First-principles data

| Formula | Case | Theory | Remark | Result |
|---|---|---|---|---|
| a-Al2O3 (7.2 OH/nm²) | reaction GeCl4 → GeCl3* + Cl* (with one of the surface's OH pulled off it and onto the Ge, so that the unit has no bond to the surface), 1.11 nm² cell, gas at 10 Pa | transition-state theory on r2SCAN+rVV10 | this method missed its lab check on sticking probabilities; a lower path may exist; includes a surface proton's move; one patch of a glass that a learned potential made; the saddle may be that of another motion; the slab has a lower form; with estimated vibrations | log10 of the prefactor of the reaction from the adsorbed state in s⁻¹ (250 °C) 12.5; log10 of the rate constant of the reaction from the adsorbed state in s⁻¹ (250 °C) 4.8 |
| a-SiO2 (4.1 OH/nm²) | reaction Mo(MeCp)(CO)2(NO) → Mo(MeCp)(CO)(NO)* + CO (Mo(MeCp)(CO)2(NO) = dicarbonyl(methylcyclopentadienyl)(nitrosyl)molybdenum) at a full inhibitor layer of (dimethylamino)trimethylsilane (bound by SiMe3(NMe2) + H* → SiC3H9* + C2H7N; 2.8 per nm²), less one molecule per cell,, 1.45 nm² cell, gas at 10 Pa | transition-state theory on HSE06-D3(BJ)//r2SCAN+rVV10 | not checked against measurements; an unconfirmed saddle; one patch of a glass that a learned potential made; the slab has a lower form; with estimated vibrations | log10 of the rate constant of the reaction from the adsorbed state in s⁻¹ (250 °C) -5.6 |
| Ru(0001) surface covered by a quarter monolayer of oxygen on hcp sites in a (2×2) pattern | MoCl5 adsorbed on a full inhibitor layer of aniline (bound by aniline → C6H6N* + ½ H2; 4.0 per nm²), less one molecule per cell,, 1.76 nm² cell | r2SCAN+rVV10 | not checked against measurements | molecular adsorption energy (negative if bound) -3.70 eV |
| amorphous HfO2 with 6.7 OH per nm² on which Mo(cht)(CO)3 has adsorbed as Mo(cht)(CO)2* with release of CO | reaction Mo(cht)(CO)2* + H2 → Mo(cht)(CO)2(H2) (which leaves the surface), 1.19 nm² cell | optB88-vdW//r2SCAN+rVV10 | not checked against measurements; a higher saddle may lie on the way; one patch of a glass that a learned potential made; the precursor's own reaction is doubtful; the reference surface relaxed to a lower form; the surface rearranged as it relaxed | activation barrier (from the adsorbed state) 0.76 eV; transition-state energy (relative to the separated reactants) 0.63 eV |